Calculated properties

amorphous oxide of Ga and Zn in the atomic ratio 1:5, O atom (bonded to 3 Zn at 1.86 to 1.90 Å), pristine, quenched model 2 / HSE06 on r²SCAN geometries (remark: such values missed their lab check; a learned potential made the glass) / nuclear quadrupole coupling constant C_Q of ¹⁷O: 4.55 MHz
cyclo[CH(O)CHCHCHCHCH] adsorbed on Mo(321) / optB88-vdW//rev-vdW-DF2 (remark: the same calculation in rev-vdW-DF2 missed its lab check) / ΔE_f (vs. H₂O(g), CH₄(g), H₂(g)): 3.69 eV
atomic F on the Al/Sc-terminated Al3Sc(111) surface, the most weakly bound atom of an adsorbed layer of 4.6 F atoms/nm² (4 per cell), with the others left on the surface, most stable site / rev-vdW-DF2 / lowest of the three vibrational frequencies of F (host atoms fixed): 158 cm⁻¹ / F local vibrational mode (LVM) frequency, middle of three, host frozen: 275 cm⁻¹ / largest of the three fluorine vibration frequencies in the rigid-lattice approximation: 390 cm⁻¹
aqueous equilibrium C4H15N3²⁺ ⇌ C4H14N3⁺ + H⁺, ligand, in any protonation state: diethylenetriamine / ωB97M-V/SMD//B3LYP-D4 with 12 explicit outer waters (remark: the method's mean absolute error on like measurements is 1.1 log units) / acid dissociation exponent at 25 °C: 8.5 / standard molar Gibbs energy of reaction at 25 °C: 48.8 kJ/mol
amorphous oxide of In and Ga in the atomic ratio 2:1, O atom (neighbours Ga at 1.91 Å (which has 4 O), In at 2.11 Å (5 O), In at 2.17 Å (6 O), Ga at 2.19 Å (5 O)), pristine, quenched model 1 / r²SCAN ΔSCF (remark: not checked against measurements; a learned potential made the glass) / O 1s XPS binding energy shift vs. the mean over O atoms in the defect-free film: 0.20 eV
tetragonal (P42/nmc) Hf0.5Zr0.5O2 with S on 6.25% of the anion sites, relaxed lattice parameters and positions (zero stress), one Hf₁₆Zr₁₆O₆₀S₄ SQS, no configurational averaging / r²SCAN+rVV10 (remark: the tetragonal cell is distorted, and is tetragonal only on average) / V per cation: 35.18 Å³
amorphous Si₄₀C₄₄H₆₀ (SiC:H, [H] = 42 at.%), reaction Si-C + HF → Si-F + H-C of one molecule with one Si-C bond, at one 1.91 Å bond picked for a low product, with the attacked Si bonded to 1 H and 3 C, and the leaving C to 1 H and 3 Si at angles of 101°, 103° and 131° to the bond / transition-state theory on r²SCAN+rVV10 (remark: not checked against measurements; the glass is a bond-switching model; no tunnelling or back reaction) / common logarithm of the preexponential factor A in s⁻¹ (T = 900 °C, zero-point contribution included): 13.0
β-phase Si₃N₄(0001) covered by 6.0 OH and 6.0 NH per nm², reaction O-H* + MoCl5 → O-MoCl4* + HCl, 1.50 nm² supercell / rev-vdW-DF2//r²SCAN+rVV10 (remark: not checked against measurements; the slab has a lower form) / ΔE_r for non-interacting reactants going to non-interacting products: -0.28 eV
perovskite SrTiO3 with 1 Hf for Ti in 4 formula units, (111) film clamped to the lattice of SrRuO3, space group P1, pseudocubic axes a ≤ b ≤ c / LDA (remark: not checked against measurements; for one orientation of the dopants) / lattice parameter a: 3.869 Å / b: 3.882 Å / length of lattice vector c: 3.914 Å / V/Z: 58.75 Å³ / avg. ∠M–X–M (X = anion linking MX₆ octahedra): 165.7 degrees / largest departure of a unit-cell angle from 90°: 1.0 degrees
Ti₂CN [I4₁/amd, tetragonal] / r2SCAN / mean Bader charge on titanium: 1.80 e / mean Bader charge on carbon: -1.86 e / mean Bader charge on nitrogen: -1.74 e
amorphous SiO₂ with 4.1 OH per 100 Å² of surface, reaction [C6H4N3]* + HfCp(NMe2)3 → NMe2* + [C6H4N3]Hf(C5H5)(NMe2)2 (HfCp(NMe2)3 = (cyclopentadienyl)tris(dimethylamido)hafnium) at a full inhibitor layer of benzotriazole (bound by benzotriazole + OH* → C6H4N3* + H2O; 2.1 per nm²), 1.45 nm² supercell / ωB97M-V//r²SCAN+rVV10 (remark: not checked against measurements; one patch of a glass that a learned potential made; the separated products may be too high; the slab has a lower form) / ΔE_r for non-interacting reactants going to non-interacting products: -0.53 eV
aluminium nitride (AlN), cerium dopant on an aluminum site, under the most favourable growth conditions for the dopant, Δμ_Ce = -2.37 eV and Δμ_Al = -2.23 eV relative to the elemental phases / r²SCAN with HSE06 band edges (remark: not converged with the cell's size; not checked against measurements) / formation energy in the +1 charge state with the Fermi level at the valence band maximum: 0.24 eV / formation energy in the 0 charge state with the Fermi level at the valence band maximum: 3.18 eV / formation energy in the -1 charge state with the Fermi level at the valence band maximum: 8.64 eV / formation energy in the -2 charge state with the Fermi level at the valence band maximum: 14.79 eV / defect formation enthalpy with the Fermi energy at midgap: 3.04 eV
Ta(N(CH3)2) adsorbed on N-terminated ε-TaN(10-11) / rev-vdW-DF2 (remark: this method missed its lab check) / ΔE_f [Ta(s), CH₄(g), NH₃(g), H₂(g) reference]: 1.26 eV
BaIr2Si2 [P21/c], r2SCAN structure, axes b < c < a / PBEsol / ρλ product (constant mean free path, from the direction-averaged conductivity): 34.3 ×10⁻¹⁶ Ω m²
wurtzite AlN with Ca on 8.33% of the cation sites and Zr on 8.33% of the cation sites, stress-free, one quasi-random Al40Ca4Zr4N48 cell / r²SCAN+rVV10 (remark: this method missed its lab check) / ion-clamped dielectric constant perpendicular to c: 4.68 / electronic contribution-only relative permittivity ε_∞,33, 3 ∥ c: 4.90
carbon (C) [Fd-3m, cubic], substitutional gold dopant, neutral defect with 3 unpaired electrons / r²SCAN + T-matrix and Boltzmann transport (remark: this method missed its lab check; leaves out scattering by the defect's spin or reorientation) / lattice contribution to the thermal conductivity at room temperature with 1 × 10¹⁷ defects per cm³: 2310 W/(m·K) / lattice thermal conductivity at room temperature for a defect concentration of 1 × 10¹⁸ cm⁻³: 2160 W/(m·K) / lattice thermal conductivity at room temperature for a defect concentration of 1 × 10¹⁹ cm⁻³: 1460 W/(m·K) / phonon thermal conductivity at room temperature and a defect density of 1 × 10²⁰ cm⁻³: 452 W/(m·K)